Compound; Space group; Theory; Heat of formation [eV/atom]
CoNi5; Cmmm, #65; GGA-PBEsol; 0.0